We ran DFT (PBEsol) on Cd substituting for Ga in orthorhombic LaGaO3 [Pnma] (1 in 8) and found that its substitution energy is 4.41 eV.
We ran r2SCAN meta-GGA on the (11-20) surface of rhombohedral intermetallic TiTa2NbMo4 [#166] (t_film = 4.5 Å) and found that its mean nearest-neighbour (NN) spacing is 2.627 Å, its film thickness (nucleus to nucleus) is 2.211 Å and its shortest interatomic contact is 2.607 Å.
When a slab cut parallel to the (110) plane of intermetallic Hf3RhCu2 (~9 Å slab cut parallel to {110} of the cubic parent structure, with Ni occupying the outermost Cu sites) is calculated with DFT (PBEsol), the mean nearest-neighbour (NN) spacing is 2.613 Å, the thickness t measured between outermost atomic centres is 6.989 Å and the substituent–host NN distance in the slab is 2.516 Å.
When a neutral Sn vacancy in SnGe3 [I-42d] (32-atom cell, Ge-rich) is calculated with DFT-LDA (remark: doubtful: it includes the strain energy of another functional's geometry), the energy of formation is 3.16 eV.
We ran SOGGA on a neutral Ba vacancy defect (Vac_Ba) in tetragonal barium calcium chromium oxide (Ba2CaCr2O6) [#139] (44-atom supercell, referenced to the pure elements) (remark: doubtful: it includes the strain energy of another functional's geometry) and found that its energy of formation is 4.37 eV.
We ran HSE06 hybrid DFT on the (110) surface of tetragonal intermetallic Ti4MoIr5 [#123] (t_film = 6.1 Å) and found that its work function Φ is 4.49 eV.
We ran HSE06 hybrid DFT on the (11-20) surface of trigonal Ac2S2Te [#164] (t_film = 9.7 Å) and found that its theoretical band-gap energy is 2.74 eV.
We ran PET-OMat-S (machine-learned potential) on tetragonal intermetallic Fe2ZnAl [#119] and found that its E_form is -0.12 eV/atom.
When tetragonal intermetallic NbMo3Al4 [#107] is calculated with DFT (PBEsol), the polycrystalline P-wave velocity is 6.478 km/s, the v_t (polycrystal) is 3.518 km/s and the Debye temperature from elastic constants is 468.6 K.
When tetragonal intermetallic Pd3Cu2 [#123] is calculated with HSEsol, the electronic DOS in a window of about ±0.2 eV centered on the Fermi energy is 0.487 states/eV per atom.
When tetragonal Ca6SnSiO2 [#123] is calculated with HSE06 hybrid DFT (remark: doubtful: it includes the strain energy of another functional's geometry), the ΔE_mix vs. Pm-3m Ca3SnO and Pm-3m Ca3SiO is 3.296 meV per atom.
When the (110) surface of tetragonal intermetallic Au5AgZn4 [#123] (t_film = 8.6 Å) is calculated with r2SCAN+SOC, the electronic DOS in a window of about ±0.2 eV centered on the Fermi energy is 0.284 states/eV per atom.
We ran HSE06 hybrid DFT on the (110) surface of tetragonal intermetallic CoPtNi3 [#107] (t_film = 7.3 Å) (remark: doubtful: it includes the strain energy of another functional's geometry) and found that its specific surface energy is 1.53 J m-2.
When Rh at the S position (Rh_S) (site 1 of 3) in monoclinic vanadium sulfide (V5S8) [#12] (substitution level 1/16) is calculated with TM (remark: doubtful), the total spin moment per cell is 14.91 μB and the highest spin moment of any atom is 1.885 μB.
When monoclinic Pb3SnSSe3 [#8] is calculated with HSE12+SOC, the theoretical band-gap energy is 0.48 eV.
We ran HSE06 hybrid DFT on the (11-20) surface of rhombohedral magnesium yttrium cobalt oxide (MgY2CoO6) [#148] (t_film = 10.8 Å) and found that its theoretical band-gap energy is 2.46 eV.